First-principles data

We ran TPSSh on rhombohedral KSc₂FeO₆ (R3̄, #148) and found that its calculated bandgap is 1.70 eV.
We ran DFT-r2SCAN on monoclinic Ca₆SeSTe₄ (C2/m, #12) and found that its Ca-site bond length averaged over the 6 nearest neighbours is 3.099 Å.
When cubic AuSn₂ (Fm3̄m, #225) is calculated with DFT-r2SCAN, the crystal density is 9.498 g/cm^3, the avg. NN distance r_NN is 2.911 Å, the lattice constant a is 6.722 Å and the Au-site bond length averaged over the 8 nearest neighbours is 2.911 Å. Experimentally, AuSn2 (ε, orthorhombic, Pbca) has a density of 10.07 g/cm³.
When LaGaOSe2 (Aem2) is calculated with SevenNet-0+D3(BJ) (machine-learned potential) (remark: without LO-TO splitting), the maximum zone-center phonon frequency (no LO-TO splitting) is 440 cm^-1.